Computed values

compound  space group  system  theory  remark  ionization potential (IP) [eV]
PrZnSbO(102)  P4/nmm  -  r2SCAN meta-GGA  4f levels left out  3.53
BaMn2O4  Pbcm  (100) surface  r²SCAN+rVV10  -  2.30
BaB4S7(010)  Pmn21  -  r2SCAN meta-GGA  -  5.09
BaMg(SeO3)2  P21/c  (001) surface  r²SCAN+rVV10  -  6.08
Bi2MoO6(110)  Aea2  -  r2SCAN meta-GGA  -  6.30
MnMoO4(010)  P-1  -  r²SCAN+U  -  5.93
V(SH)S(001)  P21/m  -  r2SCAN meta-GGA  -  4.69
ZnIn2SnN4(110)  Pmn21  -  r2SCAN meta-GGA  -  5.50
TiSi2O6(10-1)  C2/c  -  r²SCAN+rVV10  -  7.14
Ba3AlO5(101)  I4/mcm  -  r2SCAN meta-GGA  -  4.78
As14Te13S8(0001)  R-3  -  r²SCAN+rVV10  -  4.95
LiZnAs(001)  P4/nmm  -  r2SCAN meta-GGA  -  3.38
YSc3O6(111)  Ia-3  -  r²SCAN+rVV10  -  6.11
orthorhombic SrPbO3(121)  Pnma  -  r²SCAN+rVV10  -  6.34
layered monoclinic GeSe2(001)  -  -  r²SCAN+rVV10  -  6.04
BeTe(001)  P4/nmm  -  r²SCAN+rVV10  -  5.11